Calculated properties

Within PBEsol, fcc Rh Σ9 (114)[1-10] symmetrical tilt grain boundary with Co impurity (solute coverage of one atom per 1.23 nm²) (remark: the same calculation in r2SCAN missed its lab check) is found to have a segregation energy from a substitutional site in bulk Rh (negative if bound) (most stable site) of -0.18 eV.